DFT results

Q: What does r2SCAN+SOC give for a (100) slab of NaBaAgSnSe4 (I-4) (d_slab = 14.8 Å)?
A: The calculated lowest direct bandgap is 1.567 eV.

Task: estimate the r²SCAN result for ordered Sn0.3Ge0.4Si0.3 (Imm2).
Answer: a 4.152 Å, b lattice parameter 4.152 Å and c-axis length 29.48 Å

Task: estimate the HSE06 result for a neutral native O interstitial in Fe2P2O7 (P21/c) (44-atom supercell, referenced to the pure elements) (remark: doubtful: it includes the strain energy of another functional's geometry).
Answer: E_f 1.39 eV

Q: What does MS1 give for SnGe2SiSe8 (P2)?
A: The heat of formation is -0.32 eV/atom.